a mean-field microkinetic model on optB88-vdW//rev-vdW-DF2 (worse than guessing on published processes) run on thermal ALD of Cu on Cu(111) from Cu(P(CH3)3)Cp, then O3, then H2, doses: 10 Pa for 2 s then 100 Pa for 10 s then 100 Pa for 10 s, with 5 s purges (remark: this model missed its lab check; the precursor already loosens a ligand as it lands; the model has no sink for the precursor's carbon, so any that stays limits growth; saturation is unsure, as dense layers rebuild the surface; self-limited growth) finished: net areal density of Cu atoms added per cycle at 200 °C = 3.9 atoms/nm², net areal density of Cu atoms added per cycle at 300 °C = 3.4 atoms/nm², net areal density of Cu atoms added per cycle at 400 °C = 4.3 atoms/nm²